Simulation summary

Calculations on Ta2Cu2Si2AsP (P4mm) with HSE06 (remark: without LO-TO splitting) yield a highest zone-center phonon frequency of 439 cm⁻¹.